{"compound": "amorphous SiO₂ with 4.1 OH per 100 Å² of surface", "system": "reaction O-H* + HfCp2Me2 → O-Hf(C5H5)Me2* + CpH (HfCp2Me2 = bis(cyclopentadienyl)dimethylhafnium), 1.45 nm² slab cell, gas phase at 10 Pa", "method": "transition-state theory on rev-vdW-DF2//r2SCAN+rVV10", "remark": "this method missed its lab check on sticking probabilities; one patch of a glass that a learned potential made; the saddle may be that of another motion; the slab has a lower form; with estimated vibrations", "log10 of the site-normalised net rate (s⁻¹) at 150 °C, parallel reactions not considered": -8.1, "log10 of the site-normalised net rate (s⁻¹) at 250 °C, parallel reactions not considered": -6.9, "log10 of the site-normalised net rate (s⁻¹) at 350 °C, parallel reactions not considered": -6.1, "log10 of the site-normalised net rate (s⁻¹) at 450 °C, parallel reactions not considered": -5.5}